N on B's site next to a vacancy of B in h-BN (P63/mmc) was studied in hybrid DFT (HSE06), where its transition level above valence band (+1/0) equals 1.85 eV, its transition level below conduction band (+1/0) equals 3.70 eV, its transition level above valence band (0/-1) equals 3.33 eV, its transition level below conduction band (0/-1) equals 2.22 eV, its transition level above valence band (-1/-2) equals 3.92 eV and its transition level below conduction band (-1/-2) equals 1.63 eV.

Within DFT (r2SCAN), the (010) surface of Ca3Ge2As4 (P21/c) (ending in Ca2As2 over Ge, from the bulk band edges) is found to have an ionization energy of 4.38 eV.

The (001) face of Ba2IrO4 (I4_1/acd, #142) (outermost layer O, subsurface Ba) was studied in DFT (r2SCAN), where its moment within spheres of topmost atoms (Ir) equals 0.35 μB.

A random solid solution of LaCuRhSi2 (I4/mmm, #139) was studied in DFT (r2SCAN), where its formation energy equals -0.83 eV per atom.

The (001) face of Br3CdTl (Pnma, #62) (outermost layer Br, subsurface Tl) was studied in r²SCAN+rVV10, where its tensile surface stress averaged over directions equals -0.1 N/m.

Within DFT (r2SCAN), a random alloy of MgTi0.375Ge0.625O3 (R-3) is found to have a mixing energy of 14.4 meV/atom, an interaction parameter of 0.307 eV per shared site, a density of 4.55 g/cm³ and a volume above Vegard's law of 0.1 %.

Within PBE0, a vacancy of Hf next to interstitial H in HfO2 (Pca21) (remark: the host may rearrange around v_Hf–H_i(+1); v_Hf(0) can rearrange into a lower defect; the host may rearrange around v_Hf(0); v_Hf can rearrange into a lower defect) is found to have a binding energy (positive if they attract) (v_Hf(0) + H_i(+1) → v_Hf–H_i(+1)) of 1.38 eV.

The Na_Sr defect in beta-strontium imide (in the growth limit that most favours this defect) was studied in r²SCAN with HSE06 band edges (remark: further charges may be stable), where its formation energy with Fermi level at valence band top (charge +1) equals 1.88 eV and its formation energy with Fermi level at valence band top (charge -1) equals 2.53 eV.

Within DFT (r2SCAN), the (001) face of GeNbNi (Pnma, #62) (outermost layer Nb, subsurface Ge) is found to have an outer atoms move out from slab middle (Nb) of -0.22 Å.

The (001) face of Au4Ga3 (I4/mmm, #139) (outermost layer Ga, subsurface Au) was studied in DFT (r2SCAN), where its surface energy equals 1.12 J/m².

The (010) surface of Ta2NiS5 (Cmcm) (ending in 2 S over 2 S and S) was studied in r²SCAN+rVV10, where its cleavage energy equals 20.5 meV/Å² and its tensile surface stress averaged over directions equals 0.1 N/m.

The (010) face of GePd2Sr2 (Fdd2, #43) (outermost layer Sr, subsurface 2 Pd) was studied in DFT (r2SCAN), where its work function equals 2.24 eV.

The (100) face of C15 Cu2Mg (outermost layer Mg, subsurface 2 Cu) was studied in DFT (r2SCAN), where its work function equals 3.65 eV.

The (001) face of Ge4La2NiRh (Amm2, #38) (outermost layer a half-occupied layer of Ge, subsurface Ge and La) was studied in DFT (r2SCAN), where its work function equals 5.11 eV.

Within r²SCAN+rVV10, the (010) face of Ba2GeLaSe5 (Cmc2_1, #36) (outermost layer Se, subsurface Se) is found to have an outer atoms move out from slab middle (Se) of -0.05 Å.

The N_O defect in O8SeTe3 (P-1, #2) (on the 2i (0.24, 0.97, 0.43) site) was studied in r²SCAN+rVV10 with HSE06 band edges, where its unpaired electrons (charge +3) equals 2, its unpaired electrons (charge +2) equals 1, its unpaired electrons (charge +1) equals 0.00 and its unpaired electrons (charge -1) equals 0.00.